Simulation summary

We ran rev-vdW-DF2//r²SCAN+rVV10 on tetrakis(tert-butoxo)hafnium adsorbed on a-Si3N4 surface bearing 4.3 NH2 groups and 4.3 NH groups per nm² (2.33 nm² cell) (remark: not checked against measurements; one patch of a glass that a learned potential made; the slab has a lower form) and found that its E_ads of the molecule (negative = bound) is -1.13 eV.
We ran ωB97M-V//r²SCAN+rVV10 on H2 adsorbed on a full inhibitor layer of ethanol (bound by EtOH + OH* → C2H5O* + H2O; 5.9 per nm²) on amorphous HfO2 with 6.7×10¹⁴ OH/cm² (1.19 nm² cell) (remark: r2SCAN+rVV10 missed its lab check on layers' densities and losses; one patch of a glass that a learned potential made; the reference surface relaxed to a lower form) and found that its E_ads of the molecule (negative = bound) is -0.19 eV.
We ran rev-vdW-DF2//r²SCAN+rVV10 on HfCl4 adsorbed on a full inhibitor layer of HCOOH (bound by HCOOH → CHO2* + ½ H2; 7.4 per nm²), less one molecule per cell, on clean tungsten (110) surface (1.48 nm² cell) (remark: not checked against measurements) and found that its E_ads of the molecule (negative = bound) is -1.55 eV.
We ran rev-vdW-DF2//r²SCAN+rVV10 on tricarbonyl(trimethylenemethane)ruthenium adsorbed on a full inhibitor layer of (dimethylamino)trimethylsilane (bound by SiMe3(NMe2) + H* → SiC3H9* + C2H7N; 2.7 per nm²), less one molecule per cell, on OH-terminated a-MoO3 (4.1 OH/nm²) as a model for molybdenum native oxide (1.46 nm² cell) (remark: not checked against measurements; a structure isn't fully relaxed; one patch of a glass that a learned potential made) and found that its E_ads of the molecule (negative = bound) is -0.75 eV.
When 3-hexyne adsorbed on clean copper (111) surface (0.88 nm² cell) is calculated with r²SCAN+rVV10, the E_ads of the molecule (negative = bound) is -1.90 eV.
We ran rev-vdW-DF2//r²SCAN+rVV10 on (dimethylamino)trimethylsilane adsorbed on Mo(110), with half a layer of O in threefold hollows (2×1) (1.12 nm² cell) (remark: not checked against measurements) and found that its E_ads of the molecule (negative = bound) is -0.72 eV.
We ran rev-vdW-DF2//r²SCAN+rVV10 on H2 adsorbed on a full inhibitor layer of acetic acid (bound by AcOH + OH* → C2H3O2* + H2O; 0.7 per nm²) on methylated a-SiO2 (SiOCH model) with 2.8 Si-CH3 and 1.4 OH per nm² (1.45 nm² cell) (remark: r2SCAN+rVV10 missed its lab check on layers' densities and losses; one patch of a glass that a learned potential made; the slab may have a lower form) and found that its E_ads of the molecule (negative = bound) is -0.08 eV.
When bis(ethylcyclopentadienyl)ruthenium adsorbed on a full inhibitor layer of butanoic acid (bound by nPrCOOH → C4H7O2* + ½ H2; 6.3 per nm²), less one molecule per cell, on clean ruthenium (0001) surface (1.57 nm² cell) is calculated with rev-vdW-DF2//r²SCAN+rVV10 (remark: not checked against measurements), the E_ads of the molecule (negative = bound) is -0.43 eV.
We ran r²SCAN+rVV10 on HfCl4 adsorbed on a full inhibitor layer of ethanol (bound by EtOH + OH* → C2H5O* + H2O; 4.1 per nm²) on amorphous TiO2 with 4.1×10¹⁴ OH/cm² (1.46 nm² cell) (remark: not checked against measurements; includes a rearrangement of the surface; one patch of a glass that a learned potential made) and found that its E_ads of the molecule (negative = bound) is -1.90 eV.
We ran HSE06-D3(BJ)//r²SCAN+rVV10 on MoOF4 adsorbed on a full inhibitor layer of (dimethylamino)trimethylsilane (bound by SiMe3(NMe2) + H* → SiC3H9* + C2H7N; 2.7 per nm²) on amorphous Al2O3 with 7.2 OH per nm² (1.11 nm² cell) (remark: not checked against measurements; one patch of a glass that a learned potential made; the slab has a lower form) and found that its E_ads of the molecule (negative = bound) is -0.72 eV.
When tricarbonyl(2,3-dimethylbutadiene)ruthenium adsorbed on a full inhibitor layer of pyridine (bound by pyridine → C5H4N* + ½ H2; 4.5 per nm²), less one molecule per cell, on pristine TiN(100) (1.78 nm² cell) is calculated with r²SCAN+rVV10 (remark: not checked against measurements; its electronic state is in doubt), the E_ads of the molecule (negative = bound) is -0.50 eV.
We ran rev-vdW-DF2//r²SCAN+rVV10 on MoO2Cl2 adsorbed on a full inhibitor layer of butylphosphonic acid (bound by BuPO3H2 + OH* → PC4H10O3* + H2O; 4.5 per nm²), less one molecule per cell, on hydroxylated monoclinic ZrO2(-111) facet bearing 4.5 bridging OH groups per square nanometer (1.33 nm² cell) (remark: not checked against measurements; includes a rearrangement of the surface; the reference layer relaxed to a lower form) and found that its E_ads of the molecule (negative = bound) is -0.52 eV.